1. Al1 Ta1 V1 [Imma]: GGA-PBEsol resistivity at 300 K 46.1 μΩ cm
2. Cd5 S1 Se3 Te1 [R3m]: PET-MAD-S 1.6 (machine-learned potential) volume 29.3 Å³ per atom
3. Ag1 Co2 Ni3 [P4/mmm], -1.5% biaxial strain in the (001) plane: MGGAC net moment 0.97 μB per atom
4. Ag2 In1 S4 Sc1 [I-4]: PBEsol0+SOC calculated band gap 3.17 eV
5. MgS [P63mc], started as P63mc: GGA-PBEsol calculated smallest direct gap 3.324 eV
6. Ca1 Mo2 O5 [P2_1/m], +1.5% biaxial strain in the (100) plane: r2SCAN meta-GGA lowest optical phonon at the zone centre (negative if imaginary) -92.49 cm⁻¹
7. Bi1 In4 O12 Sb3 [Pm]: GGA-PBEsol hole mass (harmonic mean over directions) 2.023 m_e, shear modulus (Hill average) 55.32 GPa, Young's modulus (Hill average) 145.2 GPa, highest zone-centre vibration of the computed cell 563.1 cm⁻¹, energy of mixing from BiInO3 and SbInO3 in the Pnma structure 2.845 meV/atom, Poisson's ratio (Hill average) 0.312
8. Ba1 Hf1 N2 [I-42d]: mBEEF mean electron mass 0.85 electron masses
9. Cd2 Se1 Te5 Zn4 [P3m1]: r2SCAN meta-GGA calculated smallest direct gap 0.779 eV
10. Pt1 S3 Se3 Sn2 [P3m1], -1.2% uniaxial strain along [0001]: PET-OMat-S+D3(BJ) (machine-learned potential) volume 21.8 Å³ per atom
11. Bi1 Cu1 In1 [P6_3mc]: optB88-vdW density of states within about 0.2 eV of the Fermi level 0.508 states/eV per atom
12. Si3 Sn1 [Pmma], -3% uniaxial strain along [001]: DFT-LDA density of states within about 0.2 eV of the Fermi level 0.113 states/eV per atom
13. Ru2SiGe3 [P3m1]: PBEsol+DMFT largest lasting moment of a d shell in the paramagnet 0.116 μB, largest instantaneous moment of a d shell 1.484 μB, mass enhancement of the quasiparticles 1.111
14. Al1 Cu1 Mg4 [I422]: r2SCAN meta-GGA resistivity times mean free path, ρλ (along c) 12.68 10⁻¹⁶ Ω m²
15. Na2Bi2O2SSe [P4mm], +0.75% uniaxial strain along [001]: r2SCAN meta-GGA mean transverse strain -0.173 %
16. Ag1 Br6 Cs2 P1 [Fm-3m]: r2SCAN meta-GGA volume 31.9 Å³ per atom